optB88-vdW//rev-vdW-DF2 predicts that the reaction SiH3N(CH3)2* → N(CH3)2* + SiH3* on Co/Si-terminated CoSi(100) precovered with 8.5 Cl per nm² (simulation cell of 1.17 nm² in the surface plane) (remark: the same calculation in rev-vdW-DF2 missed its lab check on clean surfaces' barriers; the surface itself rearranges; the layer rearranges into a higher form than its reference, and a lower one may exist; a lower path, on which other bonds change too, may exist; only an estimate, as no saddle converged) has an activation barrier from the adsorbed reactant of 3.97 eV and an energy of the transition state relative to the gas-phase reactant of 3.42 eV. optB88-vdW//rev-vdW-DF2 predicts that H2O* dissociation to OH* and H* on the Rh(111) surface with 1.9 preadsorbed EtCp ligands per nm² (simulation cell of 1.57 nm² in the surface plane) (remark: the same calculation in rev-vdW-DF2 missed its lab check on clean surfaces' barriers) has an activation barrier from the adsorbed reactant of 0.78 eV, a reverse activation barrier from the separately adsorbed products of 0.80 eV and an energy of the transition state relative to the gas-phase reactant of 0.29 eV. optB88-vdW//rev-vdW-DF2 gives the reaction AlH2I* → AlH2* + I* on Al-terminated NiAl(100) (remark: the same calculation in rev-vdW-DF2 missed its lab check) an activation barrier from the adsorbed reactant of 0.06 eV and an energy of the transition state relative to the gas-phase reactant of -2.75 eV. rev-vdW-DF2 predicts that the step in which adsorbed cyclo[CH2CH2CH2CH2CHCH] gives up H to the Si/Ti-terminated TiSi2(131) surface of the C54 phase (axes a < b < c), leaving cyclo[CH2CH2CH2CHCHCH]* (remark: this method missed its lab check) has an activation barrier from the adsorbed reactant of 0.39 eV and an energy of the transition state relative to the gas-phase reactant of -0.78 eV. RPBE//rev-vdW-DF2 predicts that CH3OH* → CH3* + OH* on CO/Ru(0001) (CO precoverage = 5.9 nm⁻²) (simulation cell of 1.02 nm² in the surface plane) has an activation barrier from the adsorbed reactant of 1.96 eV, a reverse activation barrier from the separately adsorbed products of 2.34 eV, an energy of the transition state relative to the gas-phase reactant of 1.90 eV and an energy of the transition state less that on the clean surface, both relative to the gas of 0.20 eV. RPBE//rev-vdW-DF2 gives Si2H6* → 2 SiH3* on acac-precovered Ir(111) (3.1 acac/nm²) (1.61 nm² cell, acac: acetylacetonate) (remark: it may split as it lands; the layer has a lower arrangement that the search missed; the layer rearranges into a higher form than its reference, and a lower one may exist; the search may have missed a lower arrangement of the layer; the path may rise further; only an estimate, as no saddle converged; the reactant is unbound in this method, so this means little) an activation barrier from the adsorbed reactant of 1.56 eV. r2SCAN+rVV10//rev-vdW-DF2 gives the reaction CH3C(CH)O* → CH3CCH* + O* on Co/Si-terminated CoSi2(110) (remark: the same calculation in rev-vdW-DF2 missed its lab check) an activation barrier from the adsorbed reactant of 0.48 eV. r2SCAN+rVV10//rev-vdW-DF2 gives SiCl4* → SiCl3* + Cl* on NbSi2(10-12), Si-terminated, 6.5 CH3 nm⁻² precoverage (simulation cell of 1.53 nm² in the surface plane) (remark: the same calculation in rev-vdW-DF2 missed its lab check on clean surfaces' barriers; the surface itself rearranges; the barrier may be too high, as the path starts above the reactants' lowest state; may include a further rebuilding of the surface; the barrier may be too low, as DFT didn't follow the whole path) an activation barrier from the adsorbed reactant of 1.69 eV. rev-vdW-DF2 predicts that Mo(NH)(CO)4* dissociation to Mo(NH)(CO)3* + CO* on β-Mo2N(001) (Mo/N termination) (remark: this method missed its lab check; an earlier saddle may be higher) has an activation barrier from the adsorbed reactant of 0.10 eV. rev-vdW-DF2 predicts that the H-loss step CH2* → CH* + H* on the ScSi(010) slab (Sc/Si-terminated, bulk cell edges c < a < b) (remark: this method missed its lab check) has an activation barrier from the adsorbed reactant of 0.93 eV. optB88-vdW//rev-vdW-DF2 gives the reaction Ti(CH3)Cl3* → Ti(CH3)Cl2* + Cl* on Al-terminated γ-TiAl(110) precovered with 17.5 Al per nm² (1.37 nm² cell) (remark: the same calculation in rev-vdW-DF2 missed its lab check on clean surfaces' barriers; DFT didn't follow the whole path) an activation barrier from the adsorbed reactant of 0.12 eV and an energy of the transition state relative to the gas-phase reactant of -0.45 eV. rev-vdW-DF2 gives Al(N(CH3)2)I* -> Al(N(CH3)2)* + I* on D023-ZrAl3(110), Al terminated (remark: this method missed its lab check) an activation barrier from the adsorbed reactant of 0.40 eV. RPBE//rev-vdW-DF2 predicts that SiFI2* dissociation to SiFI* and I* on Mo/Si-terminated t-MoSi2(110) has an activation barrier from the adsorbed reactant of 0.15 eV. r2SCAN+rVV10//rev-vdW-DF2 predicts that *SiH3F → *SiH3 + *F on the Si/Ti-terminated Ti5Si3(0001) facet (remark: the same calculation in rev-vdW-DF2 missed its lab check; run without spin, with rev-vdW-DF2's change with spin added; the program warned about an electronic state; it probably has a faster way to split) has an activation barrier from the adsorbed reactant of 0.40 eV and an energy of the transition state relative to the gas-phase reactant of -2.33 eV. RPBE//rev-vdW-DF2 gives the reaction Si3H8* → SiH3SiHSiH3* + H* on Si-terminated PtSi(011) (axes b < a < c) precovered with 4.4 PF3 per nm² (simulation cell of 1.58 nm² in the surface plane) (remark: the layer has a lower arrangement that the search missed; the search may have missed a lower arrangement of the layer; the reactant is unbound in this method, so this means little) an activation barrier from the adsorbed reactant of 0.84 eV. RPBE//rev-vdW-DF2 gives the step in which adsorbed cyclo[C(CH3)(NCH3)N(CH3)SiH] gives up H to the mixed Ni/Si-terminated NiSi(010) surface (axes b < a < c), leaving cyclo[C(CH3)(NCH3)N(CH3)Si]* (remark: only an estimate, as no saddle converged) an activation barrier from the adsorbed reactant of 0.18 eV.